Si: silicon with 1 C, 1 O, 1 Si and 1 H added, structure 986045 by PBEsol => energy from the start -1.81 eV